First-principles data

melt-quenched amorphous InGaZnO4 (quench rate 3 K/ps), O atom (bonded to 1 In, 1 Ga and 1 Zn; 3.10 Å from the defect) at an O vacancy (charge +2; the missing O was bonded to 2 In, 1 Ga and 1 Zn; nearest metals Zn at 2.0 Å, In at 2.4 Å, Ga at 2.6 Å, In at 2.8 Å and Zn at 3.2 Å) / LAK on r2SCAN geometries (remark: such values missed their lab check; a learned potential made the glass) / ¹⁷O NMR quadrupolar coupling parameter C_Q: 4.91 MHz